DFT results

r2SCAN+rVV10//rev-vdW-DF2 predicts that the reaction Ru(cyclo[CCHCHCHCHCH])(chd)* → Ru(chd)* + cyclo[CCHCHCHCHCH]* on Ru(0001) precovered with 7.5 CO per nm² (1.59 nm² cell, chd: 1,3-cyclohexadiene) (remark: the same calculation in rev-vdW-DF2 missed its lab check on clean surfaces' barriers; the clean surface's cell may differ in width) has a transition-state destabilisation relative to the clean surface, both energies referenced to the gas (positive = less stable) of 0.71 eV.

optB88-vdW//rev-vdW-DF2 predicts that C$_2$H$_2$* → 2 CH* on Si-precovered Rh(111) (15.9 Si/nm²) (1.01 nm² cell) (remark: the same calculation in rev-vdW-DF2 missed its lab check on clean surfaces' barriers; the clean surface's value is doubtful) has a transition-state destabilisation relative to the clean surface, both energies referenced to the gas (positive = less stable) of 1.05 eV.

RPBE//rev-vdW-DF2 gives the reaction Cu(acac)2* → Cu(CH3C(O)CHC(CH2)O)(acac)* + H* on Al-terminated θ-CuAl2(001) precovered with 2.7 CH3CH(CH2)CH3 per nm² (1.83 nm² cell, acac: acetylacetonate) (remark: the surface itself rearranges; the search may have missed a lower arrangement of the layer; the clean surface was searched harder than the layer) a transition-state destabilisation relative to the clean surface, both energies referenced to the gas (positive = less stable) of 2.56 eV.

optB88-vdW//rev-vdW-DF2 gives C$_2$H$_2$* → 2 CH* on Si-precovered Ir(111) (16.5 Si/nm²) (1.03 nm² cell) (remark: the same calculation in rev-vdW-DF2 missed its lab check on clean surfaces' barriers; the layer has a lower arrangement that the search missed; the surface itself rearranges; the layer is metastable; the clean surface's value is doubtful) a transition-state destabilisation relative to the clean surface, both energies referenced to the gas (positive = less stable) of 0.81 eV.

optB88-vdW//rev-vdW-DF2 predicts that the reaction MoH2Cp2* → MoH2(Cp)* + (Cp)* on Mo(110) precovered with 1.1 (Cp) per nm² (1.75 nm² cell) (remark: the same calculation in rev-vdW-DF2 missed its lab check on clean surfaces' barriers; the barrier may be far too high, as the path may not begin at the reactant's lowest pose; the clean surface was searched harder than the layer; the clean surface's value is doubtful) has a transition-state destabilisation relative to the clean surface, both energies referenced to the gas (positive = less stable) of 0.45 eV.

optB88-vdW//rev-vdW-DF2 predicts that the reaction AlH3(N(CH3)3)* → AlH3* + N(CH3)3* on Al/Ni-terminated NiAl(110) precovered with 3.7 (Cp) per nm² (1.64 nm² cell) (remark: the same calculation in rev-vdW-DF2 missed its lab check on clean surfaces' barriers; only an estimate, as no saddle converged; the clean surface's cell may differ in width; the clean surface's value is doubtful) has a transition-state destabilisation relative to the clean surface, both energies referenced to the gas (positive = less stable) of 0.61 eV.